1. methylated amorphous SiO2 (a model of SiOCH), with 2.8 Si-CH3 and 1.4 OH per nm², tetrakis(dimethylamido)hafnium adsorbed on a full inhibitor layer of butylphosphonic acid (bound by BuPO3H2 + OH* → PC4H10O3* + H2O; 0.7 per nm²), 1.45 nm² cell, gas at 10 Pa: transition-state theory on ωB97M-V//r²SCAN+rVV10 (remark: not checked against measurements; one patch of a glass that a learned potential made; the slab may have a lower form; with estimated vibrations) base-10 logarithm of the equilibrium fractional coverage of the intact adsorbate at 250 °C, without reactions -7.6